Simulation summary

| Compound | Space group | Theory | Result |
|---|---|---|---|
| NbCl4 | C2/m | r2SCAN+D4 | inter-chain binding energy per unit length 107 meV/Å |
| AlIn3Pt2 | I-42d, No. 122 | PBEsol | V/N 20.4 A^3/atom |